DFT results

crystal; case; functional; remark; result
gas-phase dissociative electron attachment e⁻ + ZrMeF3 → ZrF3⁻ + CH3; -; ωB97M-V//ωB97X-D3(BJ); not checked against measurements; thermochemical threshold at 0 K 2.16 eV
isolated neutral C–O atom pair; putative electronic ground state; scalar-relativistic r²SCAN; -; "ΔE from the lowest to the next-lowest electronic configuration found at R = 0.05 Å 0.33 eV; ΔE from the lowest to the next-lowest electronic configuration found at R = 0.07 Å 0.80 eV; ΔE from the lowest to the next-lowest electronic configuration found at R = 0.125 Å 0.89 eV; ΔE from the lowest to the next-lowest electronic configuration found at R = 0.15 Å 0.56 eV; ΔE from the lowest to the next-lowest electronic configuration found at R = 0.2 Å 0.13 eV; ΔE from the lowest to the next-lowest electronic configuration found at R = 0.25 Å 0.10 eV"